* CsPd2As2 in Cmcm, (001) surface: r2SCAN meta-GGA vacuum work function 0.74 eV
* Na3Ti3Mo4Si4N16 in P-3m1: r2SCAN meta-GGA atomic volume 10.6 Å³/atom
* Aurivillius-phase Bi₂W₂O₉ in Pbcn: r2SCAN meta-GGA enthalpy of formation -1.99 eV per atom
* (001)-oriented Cr₃Ru₂InGe surface in P4/nmm: r2SCAN meta-GGA surface energy 1.19 J m-2
* Cs₂ZnO₂ in I4/mmm: HSE06 hybrid DFT theoretical minimum direct energy gap 3.52 eV, theoretical band gap with SOC 3.44 eV
* TiMoSiO₄(PO₄)₂ in P1̄: r2SCAN+U+rVV10 theoretical energy gap 2.26 eV
* magnesium bismuthate in P3̄1m: HSE06 hybrid DFT theoretical energy gap 2.06 eV; vs measured: Bi2MgO6 (P42/mnm): optical gap 1.8 eV (diffuse reflectance)
* Sc2O2Te in I4/mmm: r2SCAN+rVV10 shear elastic modulus 49 GPa, E-modulus 126 GPa